DFT results

zinc-blende GaP (space group F-43m), Zr on Ga's site; DFT-HSE06; r_min(Zr–P), charge state q = +1 2.49 angstrom; zirconium displacement from the lattice site in the +1 charge state 0.16 angstrom; r_min(Zr–P), charge state q = 0 2.49 angstrom; zirconium displacement from the lattice site in the 0 charge state 0.12 angstrom; r_min(Zr–P), charge state q = -1 2.48 angstrom; zirconium displacement from the lattice site in the -1 charge state 0.01 angstrom